Calculated properties

r2SCAN+D3(BJ) gives PdNb2S4Se2 [No. 12] (uniaxial strain ∥ [010]: +1%, transverse dimensions constant) a wavenumber of the lowest-lying optical phonon at the Brillouin zone centre (negative if imaginary) of 78.17 cm-1. HISS predicts that thortveitite-type Co2As2O7 (under 15 GPa pressure) (remark: doubtful: the cells may be in different spin or electronic states, so their differences needn't come from the stated change; without LO-TO splitting) has a highest phonon wavenumber at q = 0 (without LO–TO splitting) of 1141 cm-1. MACE-MPA-0 (machine-learned potential) gives K2YO6I [No. 225] ((001) plane strained biaxially by +1%) (remark: without LO-TO splitting) a highest phonon wavenumber at q = 0 (without LO–TO splitting) of 691 cm-1. r²SCAN gives NiAs-type AlAs [No. 194] ((0001) plane strained biaxially by +2.4%) a relative change in the (0001) interplanar spacing of -1.152 %. BLYP predicts that Pd2Au [Immm] has an atomic volume of 17.5 A^3/atom. GGA-PBEsol predicts that LaAuO3 [P21/m] has a bulk elastic modulus of 106 GPa. GGA-PBEsol predicts that Fr3CsCuBr3 [Amm2] has a calculated band gap of 2.20 eV. GGA-PBEsol gives NaO2Cl [No. 15] (remark: without LO-TO splitting) a highest phonon wavenumber at q = 0 (without LO–TO splitting) of 836 cm-1. r²SCAN predicts that TiCuSiP [No. 129] has a ΔE_f of -0.62 eV/atom. PET-OMat-S (machine-learned potential) predicts that W2AlSi3 [No. 99] has a ΔE_f of -0.28 eV/atom. HSE gives HfRuNiSi2 [I-4m2] an atomic volume of 14.2 A^3/atom. r²SCAN gives TaWCN [No. 31] an electron-phonon resistivity at 300 K of 33.1 micro-ohm cm. HISS predicts that KBrCl2 [No. 166] (cell parameters taken from RbBrCl2) has a calculated direct band gap of 4.699 eV. r²SCAN predicts that Ti3Nb3Pt2 [No. 25] has an atomic volume of 16.6 A^3/atom. r²SCAN predicts that K3LuBr6 [No. 146] has an electron band mass of 0.39 m₀. GGA-PBEsol predicts that Na2TlInBr4 [No. 10] (-3% [100] uniaxial strain) has a strain energy of 1.273 meV per atom and a tension-positive uniaxial stress of -0.435 GPa. PET-OMat-S (machine-learned potential) predicts that Mg4ZnSe2Te3 [No. 160] has an atomic volume of 30.6 A^3/atom. vdW-DF2 gives MgZn3Se2Te2 [No. 156] ((0001) plane strained biaxially by -3.6%) an atomic volume of 28.2 A^3/atom. r²SCAN predicts that CaCu4P2 [R-3m] has a lattice constant a of 3.994 angstrom, a length of lattice vector c of 22.37 angstrom, a density of 5.743 g/cc and an average nearest-neighbor distance ⟨d_NN⟩ of 2.424 angstrom. EAM (force field) predicts that AuPd4 [No. 139] (remark: without LO-TO splitting) has a highest phonon wavenumber at q = 0 (without LO–TO splitting) of 178 cm-1. optB86b-vdW predicts that InAl3Sb4 [No. 8] (remark: doubtful: it includes the strain energy of another functional's geometry) has a ΔE_f of -0.13 eV/atom. HLE17 gives rhombohedral Al4C3 (shear strain of +3.6% between the [0001] and [11-20] directions) a calculated band gap of 1.91 eV. Experiment gives unstrained Al4C3 (R-3m) a band gap of 3.0 eV (approximate value). GGA-PBEsol predicts that CsMgH3 [No. 166] has a ΔE_f of -0.29 eV/atom. HSE predicts that LiAgGeO3 [No. 19] has an atomic volume of 12.6 A^3/atom.